Calculated properties

[r²SCAN] low-density a-InGaZnO4 model with ρ = 5.53 g·cm⁻³, O atom (bonded to 1 In and 3 Zn; 3.90 Å from the defect) at an O vacancy (charge 0; the missing O was bonded to 1 Ga and 3 Zn; nearest metals Zn at 1.7 Å, Ga at 1.8 Å, Zn at 2.2 Å, Zn at 3.3 Å and Zn at 3.5 Å) (remark: not checked against measurements; a learned potential made the glass; with the core hole its sign may differ): ΔE_B(O 1s, initial state) with respect to the pristine-film O average = 0.42 eV, initial-state O 1s core-level binding energy shift relative to the same atom in the defect-free structure = 0.00 eV
[PBEsol ΔSCF on r²SCAN+rVV10 geometries] pristine tungsten (110) substrate, Si atom (in C3H9Si; bonded to 3 C, and to 3 W of the surface) of reacted SiHMe3 (split into C3H9Si (on W) and H (on W)), surface coverage 0.88 nm⁻² (remark: not checked against measurements; other products may be lower): core-level Si 2p3/2 binding-energy shift (relative to Si bonded to H and 3 C in gaseous SiHMe3, after adding the adsorbate-free surface's work function) = -1.14 eV
[rev-vdW-DF2] Ru(CF3C(O)CC(CF3)O)(hfac)(CO)2 adsorbed on Ru(0001), hfac: hexafluoroacetylacetonate: shortest bond from adsorbate Ru to surface Ru = 2.72 Å, d(C_ads–Ru_surf), shortest = 2.06 Å, d(O_ads–Ru_surf), shortest = 1.99 Å, longest Ru-C bond length in the adsorbate = 1.96 Å, longest C-O bond length in the adsorbate = 1.42 Å, longest Ru-O bond length in the adsorbate = 2.37 Å
[rev-vdW-DF2//r²SCAN+rVV10] (111) face of Cu2O with no preadsorbed species, etch step HBr(g) → Br (on 1 Cu) + H (on 1 O) (HBr splitting its H-Br bond, starting over Cu and O), 1.24 nm² surface cell (remark: not checked against measurements; the surface is metastable, as it has a lower form): energy change on forming the product from the separated reactants = -1.85 eV
[ωB97M-V//r²SCAN+rVV10] InF3(01-12), reaction In(C2H5)* + 2 F* → In vacancy + InF2(C2H5)(g) at a top In atom (originally bonded to 6 F), 1.17 nm² cell (remark: not checked against measurements; a state may be metastable): desorption energy (E_des) of the etch product = 3.80 eV
[r²SCAN] a-In–Ga–Zn–O with cation ratio In:Ga:Zn = 1:3:6, Zn atom (bonded to 5 O at 2.01 to 2.16 Å) (the lower in coupling of 2 such), quenched, defect-free, sample ID 4 (remark: such values missed their lab check; a learned potential made the glass): C_Q (e²qQ/h) of ⁶⁷Zn = 14.2 MHz, quadrupolar asymmetry = 0.43
[ωB97M-V//PBE0-D3(BJ)] gaseous ScCl2: multiplicity of the most stable spin state = 2
[PBEsol (partly with r²SCAN force constants) + T-matrix and Boltzmann transport] zinc-blende GaSb (F-43m), Al on Ga's site, neutral (remark: the same calculation in r2SCAN missed its lab check; the host's gap nearly or wholly closes in this functional): κ_L at 300 K with 1 × 10¹⁷ defects/cm³ = 29.9 W/mK, lattice thermal conductivity (LTC) with 1 × 10^18 defects/cm^3 at T = 300 K = 29.9 W/mK, κ_L at 300 K with 1 × 10¹⁹ defects/cm³ = 29.6 W/mK, lattice thermal conductivity κ_L (300 K, 1e20 defects/cm³) = 26.8 W/mK, 300 K lattice thermal conductivity at a defect density of 1E21 cm-3 = 17.0 W/mK